Computed values

compound; space group; theory; result
monoclinic MnIr2Ga8; C2/m; DFT (r2SCAN); "mean Bader charge (Mn) 0.02 e; mean Bader charge (Ir) -1.39 e; mean Bader charge (Ga) 0.34 e"
K2Ge4O7; P-3m1; DFT (r2SCAN); "mean Bader charge (K) 0.87 e; mean Bader charge (Ge) 1.90 e; mean Bader charge (O) -1.33 e"